[DFT (PBEsol)] tetragonal Co-Ni-Al compound CoNiAl2 (P4/mmm): DOS within ~0.2 eV of EF = 0.538 states/eV per atom, average vF = 4.219 10⁵ m/s, spin polarisation near the Fermi level = 13.72 %, largest local magnetic moment (spin contribution) = 0.458 μ_B
[DFT (PBEsol)] rhombohedral Li-In compound LiIn (R-3m): DOS within ~0.2 eV of EF = 0.466 states/eV per atom, ΔE (vs. Fd-3m phase) = 114.9 meV/atom
[DFT (LDA)] trigonal ruthenium palladium nickel silicide (RuPdNiSi6) (P3m1): DOS within ~0.2 eV of EF = 0.253 states/eV per atom
[AM05] cubic Co-Mo compound CoMo (Pm-3m): DOS within ~0.2 eV of EF = 1.792 states/eV per atom, spin polarisation near the Fermi level = -30.77 %, largest local magnetic moment (spin contribution) = 1.394 μ_B
[DFT (PBEsol)] cubic ordered Zr0.25Ti0.75N (Pm-3m), -2% uniaxial strain along [001]: DOS within ~0.2 eV of EF = 0.405 states/eV per atom, strain energy per atom = 6.441 meV/atom, uniaxial stress σ (positive in tension) = -11.42 GPa
[DFT (LDA)] cubic Ni-Cu compound NiCu (Pm-3m) (remark: doubtful): DOS within ~0.2 eV of EF = 1.257 states/eV per atom
[PBE+D3(BJ)] TaMoS4 (P-6m2): DOS within ~0.2 eV of EF = 0.386 states/eV per atom
[DFT (LDA)] NaCl-type HgO (remark: doubtful): DOS within ~0.2 eV of EF = 0.259 states/eV per atom